At the PBEsol level, the (11-20) face of HgCd4S4Se in R3m (6.2 Å film) shows a theoretical E_g (direct) of 1.468 eV.
According to r2SCAN+rVV10, the (11-20) face of Al2Pd4Mg3 in P-3m1 (8.7 Å film) (remark: doubtful) has an electronic DOS in a window of about ±0.2 eV centered on the Fermi energy of 0.441 states/eV per atom.
According to HISS, the (11-20) face of RhLiKF6 in P312 (7.8 Å film) has an E_vac − E_CBM of 7.00 eV.
At the PET-OMat-S (machine-learned potential) level, Ru2Ni2VSi3 in P-4m2 (remark: doubtful: the cell and its end members may not have kept one structure) shows a ΔE_mix vs. P4/mmm VRu4Si3 and P4/mmm VNi4Si3 of 53.80 meV per atom.
According to HISS, the (010) face of Sn2VBaF8 in P-1 (11.0 Å film) has a maximum site-projected spin moment of 2.389 μB.
According to PBEsol, the (110) surface of cubic Cs2NaAlF6 in Fm-3m (12.1 Å film) has an IP of 7.11 eV.
According to r2SCAN, Sb_Ti in TiZrBa2O6 in Fm-3m (1 in 4) has an a-axis lattice constant of 8.219 Å, a ⟨d_NN⟩ (dopant site, 6-fold coordination) of 1.987 Å and a relative change in volume per atom of 1.056 %.
At the HSE12s level, Zn3Pt2Sc in P6/mmm shows an electronic DOS in a window of about ±0.4 eV centered on the Fermi energy of 0.418 states/eV per atom.
According to HSE06, Gd2Si2O7 in P21/c has a theoretical largest eigenvalue gap in the neighborhood of the Fermi level of 6.447 eV, a theoretical energy separation between the highest filled and lowest empty states of 6.447 eV and a maximum site-projected spin moment of 6.928 μB.
At the PBEsol level, NiScF5 in C2/c (remark: not the ground state; doubtful) shows a theoretical largest eigenvalue gap in the neighborhood of the Fermi level of 1.703 eV.
According to PBEsol, the (0001) face of AlCu3 in P63/mmc (8.4 Å film) has a surface energy of 1.56 J m⁻².
At the BEEF-vdW level, InNiO3 in Pnma shows a magnetic moment of 0.18 μ_B/atom.
At the HSE06 level, neutral Va_Li in MnCu3LiSe4 in P-43m (36-atom cell) shows a net spin magnetisation per cell of 11 μB and a maximum site-projected spin moment of 3.971 μB.
According to PET-OMat-S (machine-learned potential), NbTaTl4Rb2Se8 in P-42m (remark: doubtful: the cell and its end members may not have kept one structure) has a ΔE_mix vs. I-42m RbTl2NbSe4 and I-42m RbTl2TaSe4 of 0.039 meV per atom.
According to r2SCAN, O_N in SnY2N in P63/mmc (1 in 8) has a ΔE_sub of -2.18 eV.
At the HSE06 level, the (100) face of PdRuLaSi2 in I-4m2 (8.2 Å film) shows a vacuum work function of 4.03 eV.